MoNiB2 (Pnma), (113)-oriented surface, no spin
functional: DFT-r2SCAN
vacuum work function: 4.73 eV

CaZnTi2O6 (R3)
functional: DFT-r2SCAN
shear modulus of elasticity: 64 GPa
modulus of elasticity: 168 GPa

In7AlAs8 (F-43m)
functional: HSE06 with spin-orbit coupling where it matters, averaged at 300 K, over all directions
⟨mh*⟩ (HSE06): 0.48 m0

Zn2SnGeAs4 (I-4), antisite zinc on the germanium sublattice
functional: r2SCAN, against HSE06's band edges
depth ΔE of the deepest defect level from the closer of Ec and Ev: 0.33 eV

Hg3BeSe4 (I-42m)
functional: DFT-HSE06
calculated Eg^dir: 0.80 eV

Pd9Te4 (P21/c), (110) surface
functional: RPBE
OOH adsorption energy using the revised PBE functional of Hammer, Hansen and Nørskov: 4.45 eV

Ca3Cd3Ga8 (Immm), (123)-oriented surface
functional: RPBE
remark: relaxed again to a volume 9% larger than its try's
E_ads(H) from RPBE: -0.046 eV
CO adsorption energy using the revised PBE functional of Hammer, Hansen and Nørskov: -0.35 eV
ΔE_H* − ΔE_CO* from RPBE: 0.30 eV

Ge3Te2Se (P-3m1)
functional: r2SCAN+rVV10
cell volume per atom: 24.6 Å^3/atom

SnGeO4 (Cmmm), iron interstitial
functional: the study of a defect (r2SCAN, against HSE06's band edges)
ΔEf of the defect at midgap under optimal growth conditions for its formation: 0.58 eV
midgap interstitial formation energy E_form relative to the elemental phase: 0.39 eV

Sr2Al2O5 (Ima2)
functional: the study of doping limits (r2SCAN, against HSE06's band edges)
upper limit of the Fermi level under n-type doping, measured down from the CBM: 0.85 eV

GaTe (I4/mmm)
functional: DFT-PBEsol
magnetic moment per atom: 0.00 μ_B/atom

HgCd2S3 (Cc), copper substituting for cadmium
functional: r2SCAN+rVV10, against HSE06's band edges
acceptor level position above Ev: 0.94 eV
depth ΔE of the deepest defect level from the closer of Ec and Ev: 0.58 eV
defect-related photoluminescence (PL) peak energy: 0.39 eV
defect capture barrier Eb (classical): 0.20 eV

Ag8CuCd3Sn4Se12S4 (Cm)
functional: r2SCAN+rVV10
K0: 56 GPa

Fe7Al (I4/mmm), (001)-oriented surface
functional: RPBE
NH adsorption energy using the revised PBE functional of Hammer, Hansen and Nørskov: -0.12 eV
NH2 adsorption energy using the revised PBE functional of Hammer, Hansen and Nørskov: -0.43 eV
E_ads(NH) − E_ads(NH2) (RPBE): 0.32 eV

BaMg2Cu (Cmcm)
functional: DFT-r2SCAN
crystal density: 3.73 g/cm³
density of states at the Fermi level: 0.59 per eV per atom

PrAl2Si2 (P-3m1), (10-12)-oriented surface
functional: DFT-PBEsol
vacuum work function: 4.21 eV

MoAlGe (F222)
functional: DFT-r2SCAN
heat of formation: -0.24 eV/atom

WBe16Sn7Ge8As32 (P-4)
functional: DFT-r2SCAN
remark: the magnetic order is undecided
magnetic moment per atom: 0.03 μ_B/atom

WC-type VN (P-6m2)
functional: DFT-r2SCAN
elongation of the Wulff shape: 1.08
flatness of the Wulff construction: 1
Wulff-shape surface energy Σγ_hkl A_hkl/ΣA_hkl: 3.34 J/m^2
formation energy at a particle size of 5 nm: -1.135 eV/atom
sphericity of the equilibrium crystal shape: 0.97
proportion of the equilibrium crystal habit covered by {0001} faces: 1.2 %

Zr2AlC MAX phase
functional: DFT-r2SCAN
elongation of the Wulff shape: 1.15
flatness of the Wulff construction: 1
Wulff area ratio A_{hkl}/A_total for the dominant form: 42.3 %
Wulff-shape surface energy Σγ_hkl A_hkl/ΣA_hkl: 1.87 J/m^2
formation energy at a particle size of 5 nm: -0.485 eV/atom
sphericity of the equilibrium crystal shape: 0.94

Zn8Ge8Sb15Te (C2)
functional: HSEsol
magnetic moment per atom: 0.00 μ_B/atom

Ru5PtGa6 (Immm)
functional: DFT-r2SCAN
cell volume per atom: 13.6 Å^3/atom

double perovskite Ca2ZnWO6
functional: r2SCAN+U
heat of formation: -2.70 eV/atom

Sc5Si4 (Pnma), (101)-oriented surface
functional: DFT-PBEsol
vacuum work function: 3.71 eV

Sr7Mn4O15 (P21/c)
functional: r2SCAN+U+rVV10
crystal density: 5.29 g/cm³
energy above the convex hull of competing phases: 0 meV atom⁻¹

Mn3Co4Si (I4/mmm)
functional: r2SCAN, from the Fermi surface
average unscreened plasma frequency: 2.83 eV

MgZn7O8 (P3m1), thallium substituting for magnesium
functional: r2SCAN, against HSE06's band edges
depth of the donor charge transition level from the CBM: 0.78 eV
depth ΔE of the deepest defect level from the closer of Ec and Ev: 0.78 eV

Y2ZrO5 (Pnma)
functional: HSEsol
calculated Eg^dir: 4.65 eV
crystal density: 6.34 g/cm³
energy above the convex hull of competing phases: 23 meV atom⁻¹

AgMo2SbO8 (C2/m)
functional: r2SCAN+rVV10
conduction-band effective mass: 6.44 m0

CsIn5S8 (C2/m)
functional: DFT-r2SCAN
crystal density: 4.68 g/cm³
energy above the convex hull of competing phases: 1 meV atom⁻¹
cohesive energy of the solid: 3.49 eV/atom

Ba2Zn3Si (Fmmm), (012)-oriented surface
functional: DFT-r2SCAN
vacuum work function: 2.75 eV

Ti8N5 (P-4m2), dilute Cu solute
functional: DFT-r2SCAN
solution energy of Cu relative to its pure element: 1.89 eV
Cu solution enthalpy at saturation: 1.91 eV
lattice volume change per dissolved copper atom: -1.0 Å³
ΔH_sol(saturation) − ΔH_sol(elemental reference): 0.02 eV